Simulation summary

According to GLLB-SC, lithium phosphide (Li₃P) (P6/mmm, no. 191) has a mh* (harmonic average over directions) of 0.765 mₑ.
At the GFN1-xTB (tight binding) level, tungsten molybdenum sulfide (W₂MoS₆) (Cm, no. 8) (biaxial ε∥ = -1.2%, (001) plane) shows a mh* (harmonic average over directions) of 0.646 mₑ, an E_strained − E_unstrained of 2.257 meV/atom and a ⟨σ∥⟩ (tension positive) of -1.841 GPa.
According to GGA-PBE, PbSi₂N₄ (I4̄2d, no. 122) (remark: doubtful) has a mh* (harmonic average over directions) of 2.304 mₑ.
At the GGA-PBEsol level, lead tin oxide (PbSn₃O₄) (Cm, no. 8) (at a pressure of 2 GPa) shows a mh* (harmonic average over directions) of 1.194 mₑ.
At the GGA-PBEsol level, Sr₅OSe₄ (I4/mmm, no. 139) shows a mh* (harmonic average over directions) of 0.448 mₑ.
According to mBJ, hafnium zirconium titanium oxide (HfZr₂TiO₈) (C222, no. 21) (biaxial ε∥ = -3%, (001) plane) (remark: doubtful) has a mh* (harmonic average over directions) of 3.106 mₑ.
According to GGA-PBE, strontium hafnium titanium oxide (Sr₂HfTiO₆) (Amm2, no. 38) ((001) plane strained biaxially by -2.4%, remaining dimensions unchanged) (remark: doubtful) has a mh* (harmonic average over directions) of 1.286 mₑ.
According to GGA-PBEsol, Li8SrMgB4O12 (P2/m) has a mh* (harmonic average over directions) of 5.425 mₑ.
At the LDA level, aluminum indium nitride (Al₂InN₃) (P3̄m1, no. 164) ((0001) plane strained biaxially by +2%, remaining dimensions unchanged) shows a mh* (harmonic average over directions) of 0.782 mₑ.
At the LDA level, Ba3O2S (I4/mmm) (remark: doubtful) shows a mh* (harmonic average over directions) of 1.054 mₑ.
According to PBE+D3, gallium aluminum nitride (Ga₅AlN₆) (P3m1, no. 156) (biaxial ε∥ = -1.5%, (0001) plane) has a mh* (harmonic average over directions) of 0.535 mₑ.
At the GLLB-SC level, hafnium oxide (HfO₂) (P4₂/nmc, no. 137) (biaxial ε∥ = -2.4%, (100) plane) (remark: doubtful) shows a mh* (harmonic average over directions) of 1.563 mₑ.
According to r²SCAN, lithium hafnium oxide (Li₈HfO₆) (R3̄, no. 148) has a mh* (harmonic average over directions) of 1.298 mₑ.
According to r²SCAN+D3(BJ), W₃MoS₆Te₂ (Pm, no. 6) (biaxial ε∥ = -0.75%, (001) plane) has a mh* (harmonic average over directions) of 0.920 mₑ, an E_strained − E_unstrained of 1.861 meV/atom and a ⟨σ∥⟩ (tension positive) of -1.903 GPa.
At the LDA level, tungsten molybdenum oxide (WMo₃O₈) (Pmm2, no. 25) shows a mh* (harmonic average over directions) of 0.466 mₑ.
At the GGA-PBE level, Mo₂Se₃Te (P3m1, no. 156) shows a mh* (harmonic average over directions) of 1.196 mₑ.
At the LAK level, CsPt2Se3 (R-3m) shows a mh* (harmonic average over directions) of 1.189 mₑ.
At the LAK level, Si₂SSe₃ (C2, no. 5) shows a mh* (harmonic average over directions) of 1.004 mₑ.
At the r²SCAN level, CsPbI3 (P4/mbm) (on the lattice of CsSnI3) shows a mh* (harmonic average over directions) of 0.201 mₑ.
According to PBE+D3(BJ), In₄Se₃S (R3m, no. 160) (remark: doubtful: the gap is so narrow that the bands may be inverted) has a mh* (harmonic average over directions) of 0.076 mₑ.
According to PBE+D4+U, copper aluminum chloride (CuAlCl₄) (Cmmm, no. 65) (remark: doubtful) has a mh* (harmonic average over directions) of 1.686 mₑ.
At the PBEsol+D3 level, In₃GaSe₃S (P3m1, no. 156) shows a mh* (harmonic average over directions) of 0.110 mₑ.
At the PBE+D3(BJ) level, W₄S₅Se₃ (Pm, no. 6) (biaxial ε∥ = +2%, (001) plane) shows a mh* (harmonic average over directions) of 0.641 mₑ, an E_strained − E_unstrained of 11.57 meV/atom and a ⟨σ∥⟩ (tension positive) of 5.065 GPa.
According to PBEsol+D3(BJ), indium gallium sulfide (InGa₃S₄) (P3m1, no. 156) has a mh* (harmonic average over directions) of 0.340 mₑ.